Computed values

crystal  space group  theory  result
Rh2HfSb  I4/mmm  a learned potential, which relaxed it where DFT didn't  volume of the structure optimised with an ML potential alone 16.57 Å3/atom; formation energy (MLIP relaxation, no DFT) -0.783 eV/atom; energy above hull (E_hull) from relaxation with only a machine learning interatomic potential 144 meV per atom
NaBrCl₂  R3̄m, #166  DD-r2SCANH with spin-orbit coupling  excess of the smallest direct bandgap over the fundamental bandgap at the DD-r2SCANH level 0.16 eV